NiPtGeO₆ (space group P3̄1c, #163), T/K = 600 | r2SCAN+U | phonon frequency below which 50% of the heat is carried for a grain size of 100 nm: 85 1/cm | phonon frequency below which 90% of the heat is carried for a grain size of 100 nm: 186 1/cm
Hf₂TiPt₄Sb₄ (space group I4̄2m, #121), T/K = 300 | r2SCAN | phonon frequency below which 50% of the heat is carried for a grain size of 100 nm: 57 1/cm | phonon frequency below which 90% of the heat is carried for a grain size of 100 nm: 123 1/cm
Mn2CrGeS6 (space group R3), at 300 K | r2SCAN | phonon frequency below which 50% of the heat is carried for a grain size of 100 nm: 69 1/cm | phonon frequency below which 90% of the heat is carried for a grain size of 100 nm: 161 1/cm
BaMn2(PO4)2 (space group R-3), at 600 K | r2SCAN+U | phonon frequency below which 50% of the heat is carried for a grain size of 100 nm: 83 1/cm | phonon frequency below which 90% of the heat is carried for a grain size of 100 nm: 964 1/cm
ordered AgInTe₀.₅S₁.₅ (space group C2, #5), T/K = 300 | r2SCAN+rVV10 | phonon frequency below which 50% of the heat is carried for a grain size of 100 nm: 34 1/cm | phonon frequency below which 90% of the heat is carried for a grain size of 100 nm: 90 1/cm
ordered Cs₀.₅Rb₁.₅MgPb (space group Pm, #6), T/K = 300 | r2SCAN | phonon frequency below which 50% of the heat is carried for a grain size of 100 nm: 24 1/cm | phonon frequency below which 90% of the heat is carried for a grain size of 100 nm: 123 1/cm
SrMn2AsP (space group I4mm), at 300 K | r2SCAN | phonon frequency below which 50% of the heat is carried for a grain size of 100 nm: 70 1/cm | phonon frequency below which 90% of the heat is carried for a grain size of 100 nm: 178 1/cm
SrCuCrS₃ (space group P2₁/m, #11), T/K = 300 | r2SCAN | phonon frequency below which 50% of the heat is carried for a grain size of 100 nm: 58 1/cm | phonon frequency below which 90% of the heat is carried for a grain size of 100 nm: 194 1/cm
Cs₂MgH₄ (space group I4/mmm, #139), T/K = 300 | r2SCAN | phonon frequency below which 50% of the heat is carried for a grain size of 100 nm: 47 1/cm | phonon frequency below which 90% of the heat is carried for a grain size of 100 nm: 193 1/cm
ZnFeGaO4 (space group Imma), at 300 K | r2SCAN+U | phonon frequency below which 50% of the heat is carried for a grain size of 100 nm: 93 1/cm | phonon frequency below which 90% of the heat is carried for a grain size of 100 nm: 249 1/cm
YScS₃ (space group Pnma, #62), T/K = 300 | r2SCAN | phonon frequency below which 50% of the heat is carried for a grain size of 100 nm: 85 1/cm | phonon frequency below which 90% of the heat is carried for a grain size of 100 nm: 230 1/cm
Sr₃Al₂N₄ (space group Pnna, #52), T/K = 300 | r2SCAN | phonon frequency below which 50% of the heat is carried for a grain size of 100 nm: 108 1/cm | phonon frequency below which 90% of the heat is carried for a grain size of 100 nm: 438 1/cm